A vacancy of Si in Si2N2O [Cmc21] (charge -3, spin 1/2, about C1 symmetry, nucleus: Si with 2 O at 1.67 Å and 2 N at 1.67 to 1.74 Å, part of the defect, 1.67 Å from the atom with the most spin) was studied in HSE06 (remark: the isotropic part lacks core polarization), where its eigenvalue of A(²⁹Si) closest to zero equals 23.1 MHz, its median-magnitude eigenvalue of A(²⁹Si) equals 29.7 MHz and its ²⁹Si principal hyperfine coupling constant of largest magnitude equals 30.6 MHz.